First-principles data

1. K2Si2O5 (P21/c): DFT (r2SCAN) elongation of the equilibrium shape 1.15, flatness of the equilibrium shape 3.08, share of the equilibrium shape on its main form of face 60 %, mean surface energy of the equilibrium shape 0.55 J/m², formation energy of a 5 nm particle -2.628 eV per atom, sphericity of the equilibrium shape 0.72
2. Ba9In3O2 (P-3m1): DFT (r2SCAN) elongation of the equilibrium shape 1.17, flatness of the equilibrium shape 1, share of the equilibrium shape on its main form of face 31 %, mean surface energy of the equilibrium shape 0.40 J/m², formation energy of a 5 nm particle -0.953 eV per atom, sphericity of the equilibrium shape 0.96
3. Hf16Ta2CdGa4C12Bi4 (P-3m1): r²SCAN+rVV10 elongation of the equilibrium shape 1, flatness of the equilibrium shape 8.4, share of the equilibrium shape on its main form of face 82 %, mean surface energy of the equilibrium shape 0.53 J/m², sphericity of the equilibrium shape 0.47
4. KSr2YPtZn3 (Cm): r²SCAN+rVV10 elongation of the equilibrium shape 1.01, flatness of the equilibrium shape 2.98, share of the equilibrium shape on its main form of face 56 %, mean surface energy of the equilibrium shape 0.46 J/m², formation energy of a 5 nm particle -0.307 eV per atom, sphericity of the equilibrium shape 0.77
5. V3S (P4_2/nbc): DFT (r2SCAN) (remark: with most of the surface rearranged) elongation of the equilibrium shape 1.15, flatness of the equilibrium shape 1, share of the equilibrium shape on its main form of face 48 %, mean surface energy of the equilibrium shape 1.97 J/m², formation energy of a 5 nm particle -0.429 eV per atom, sphericity of the equilibrium shape 0.92
6. Hf2Zr4Pb2SnC4 (R3m): DFT (r2SCAN) elongation of the equilibrium shape 1, flatness of the equilibrium shape 5.59, share of the equilibrium shape on its main form of face 75 %, mean surface energy of the equilibrium shape 0.57 J/m², formation energy of a 5 nm particle -0.686 eV per atom, sphericity of the equilibrium shape 0.57
7. HfTi5C3 (C2/m): DFT (r2SCAN) (remark: with most of the surface rearranged) elongation of the equilibrium shape 1.15, flatness of the equilibrium shape 1.02, share of the equilibrium shape on its main form of face 27 %, mean surface energy of the equilibrium shape 2.40 J/m², formation energy of a 5 nm particle -0.441 eV per atom, sphericity of the equilibrium shape 0.94
8. Hf3Si4AsTe (Amm2): DFT (r2SCAN) elongation of the equilibrium shape 1, share of the equilibrium shape on its main form of face 91 %